Calculations on HfCo6As4 (P-6m2, #187) with DFT-PBEsol yield a N(E) within ~0.4 eV of E_F of 0.742 states/eV per atom.